[r2SCAN, with faces that a learned potential relaxed and DFT didn't] orthorhombic V3CaSb4 [Fmmm, orthorhombic]: nanoparticle formation energy ΔEf at a size of 5 nm, using slab models relaxed only with a machine-learned interatomic potential = -0.273 eV atom⁻¹
[r2SCAN+rVV10, with faces that a learned potential relaxed and DFT didn't] 4H-GaAs: nanoparticle formation energy ΔEf at a size of 5 nm, using slab models relaxed only with a machine-learned interatomic potential = -0.271 eV atom⁻¹
[r2SCAN, with faces that a learned potential relaxed and DFT didn't] M-Nb2O5 [I4/mmm, tetragonal]: nanoparticle formation energy ΔEf at a size of 5 nm, using slab models relaxed only with a machine-learned interatomic potential = -2.767 eV atom⁻¹
[r2SCAN, with faces that a learned potential relaxed and DFT didn't] tetragonal Ru2DyCaSi2 [P4/nmm, tetragonal]: nanoparticle formation energy ΔEf at a size of 5 nm, using slab models relaxed only with a machine-learned interatomic potential = -0.585 eV atom⁻¹